First-principles data

| Crystal | Space group | System | Method | Remark | Result |
|---|---|---|---|---|---|
| InAl4As3Sb2 | Cm | (010) surface, 8.4 Å film | BLYP+D3 | - | electron affinity 3.53 eV |
| TaRuCo2 | I4/mmm | - | vdW-DF-cx | - | density of states within about 0.4 eV of the Fermi level 1.085 states/eV per atom |
| CuFe2S3 | Pnma | (010)-oriented surface, 14.4 Å film | HSE06 hybrid DFT | - | density of states within about 0.2 eV of the Fermi level 0.198 states/eV per atom |
| BaMnCoP2 | I-4m2 | - | r2SCAN+rVV10 | doubtful: it includes the strain energy of another functional's geometry | formation energy -0.85 eV per atom |